Calculated properties

CdI3 in C2, +0.8% biaxial strain in the (100) plane | r²SCAN | mean atomic volume: 46.2 Å³ per atom
La2InSi2 in C2/m, No. 12 | r²SCAN | mean atomic volume: 26.0 Å³ per atom